Computed values

| formula | space group | system | method | computed direct gap Eg,dir [eV] |
|---|---|---|---|---|
| rhombohedral barium hafnium sulfide | R-3c, rhombohedral | (10-10) surface, 8.1 Å film | vdW-DF-C09 | 1.878 |
| tetragonal ordered Ga0.2Al0.8As0.8Sb0.2 | I-4m2, tetragonal | (100) surface, 6.1 Å film | r²SCAN+rVV10 | 0.633 |